WGeSi [P4/mmm, #123] / DFT-PBEsol / V/N 14 Å^3/atom
WMoTe4 [P-6m2], -1.6% uniaxial strain along [1-100] / rVV10 / minimum optical phonon frequency ω_min at the Γ point (imaginary modes negative) 21.77 cm⁻¹
TiNi15Al4 [P4/mmm] / DFT-PBE / formation energy -0.4 eV atom⁻¹
WTi3Si2Ge2 [Pm], -1.2% biaxial strain in the (001) plane / DFT-r2SCAN / strain energy per atom 3.340 meV per atom / avg. in-plane stress (+ = tension) -2.785 GPa
ZrNiGe2 [Pmn21], +1% biaxial strain in the (010) plane / DFT-PBEsol / a-axis length 3.944 Å / cell parameter along the b axis 5.893 Å / length of lattice vector c 5.483 Å / crystal density 7.692 g/cm3 / average nearest-neighbor distance 2.492 Å / smallest first-neighbour distance of zirconium 2.719 Å
c-HfO2 / DFT-r2SCAN / average electron effective mass 0.85 m0
Bi2In2Se3Te3 [Cm] / PBE+D3(BJ) / mean radius of the first coordination shell around the indium site 2.804 Å
SnPtLu [P-62m, #189], +1% biaxial strain in the (0001) plane / SCAN / electronic density of states near the Fermi level (within about 0.2 eV) 0.308 states/eV per atom
Zr2HfO6 [C2, #5], -3% uniaxial strain along [001] / TPSS (remark: doubtful) / orientationally averaged effective hole mass (harmonic average) 1.867 m0
Ni2CoRuSi8 [R3m, #160], at 2 GPa / DFT-PBEsol / V/N 13 Å^3/atom
FeCoPt2 [Fm-3m] / DFT-r2SCAN (remark: not the ground state) / total magnetic moment per atom 1.5 Bohr magnetons per atom
Hf5Co4Ni [P4/mmm], +1% biaxial strain in the (001) plane / DFT (LDA) / electronic density of states near the Fermi level (within about 0.2 eV) 0.968 states/eV per atom / largest local spin magnetic moment μ_spin 0.000 μ_B
CuTe2I [P21/c, #14], +4.5% shear strain between [001] and [010] / r²SCAN+D3(BJ) / average nearest-neighbor distance 2.555 Å / smallest first-neighbour distance of copper 2.535 Å / maximum first-shell Cu–neighbour separation r_max 2.651 Å
MnP-type NiGe, -0.8% biaxial strain in the (001) plane / DFT-PBE / maximum first-shell Ni–neighbour separation r_max 2.827 Å / εzz (z normal to the (001) plane) 0.860 %
CuAg2Ir3 [P3m1, #156] / WC / theoretical E_gap 0.0 eV
ZnSiO3 [C2/m, #12] / DFT (LDA) / theoretical direct band gap 2.612 eV
InGa3Al4N8 [Cm], +1% uniaxial strain along [001] / DFT-r2SCAN / a-axis length 21.36 Å / cell parameter along the b axis 3.174 Å / length of lattice vector c 5.597 Å / crystal density 4.934 g/cm3 / average nearest-neighbor distance 1.915 Å / smallest first-neighbour distance of nitrogen 1.832 Å
Bi2LuO4Cl [P4/mmm, #123], -1% biaxial strain in the (001) plane / DFT-PBE / εzz (z normal to the (001) plane) 0.665 %
AlScN2 [P4/mmm, #123], -1% uniaxial strain along [100] / PET-OMat-S (machine-learned potential) / strain energy per atom 1.402 meV per atom / axial stress under uniaxial loading (tensile positive) -4.350 GPa
WPCl [P-6m2, #187], at 2 GPa / PBE+D3(BJ) / electronic density of states near the Fermi level (within about 0.2 eV) 0.631 states/eV per atom
CdMgTe2 [P-4m2, #115], +2.4% uniaxial strain along [001], other dimensions held / PBE+D3(BJ) / strain energy per atom 2.913 meV per atom / axial stress under uniaxial loading (tensile positive) 1.080 GPa
Sr2PNbTe6 [P-3m1, #164] / DFT-PBEsol / crystal density 5.975 g/cm3 / average nearest-neighbor distance 2.905 Å / a-axis length 7.359 Å / length of lattice vector c 6.308 Å / mean bond length between the P site and its 6 nearest neighbours 2.711 Å
CoFe2Ni [P-6m2, #187] / DFT-PBE / intraband plasma energy for polarisation parallel to the c axis 5.044 eV / direction-averaged ρλ 7.064 10⁻¹⁶ Ω m² / ρλ figure of merit for basal-plane transport 6.470 10⁻¹⁶ Ω m² / ρλ figure of merit for c-axis transport 8.651 10⁻¹⁶ Ω m²
Al5GaP6 [Cm, #8], -2.4% uniaxial strain along [010], other dimensions held / HSE06@PBE / theoretical E_gap 2.1 eV